Simulation summary

CaAg2Ge2 in I4/mmm, No. 139, (001) top surface, current in that plane and perpendicular to [100], single crystal with fully diffuse surfaces
functional: r2SCAN + a Boltzmann size-effect model
remark: not checked against measurements; its bulk resistivity comes from a calculation that missed its lab check
295 K resistivity of a square nanowire, 5 nm × 5 nm cross-section: 50.5 μΩ cm
295 K resistivity of a square nanowire, 10 nm × 10 nm cross-section: 31.9 μΩ cm
295 K resistivity of a square nanowire, 20 nm × 20 nm cross-section: 22.5 μΩ cm

PdAl2 in Fm-3m, (110) top surface, current in that plane and perpendicular to [1-10], single crystal with fully diffuse surfaces
functional: r2SCAN + a Boltzmann size-effect model
remark: not checked against measurements; its bulk resistivity comes from a calculation that missed its lab check
295 K resistivity of a square nanowire, 5 nm × 5 nm cross-section: 21.0 μΩ cm
295 K resistivity of a square nanowire, 10 nm × 10 nm cross-section: 13.8 μΩ cm
295 K resistivity of a square nanowire, 20 nm × 20 nm cross-section: 10.0 μΩ cm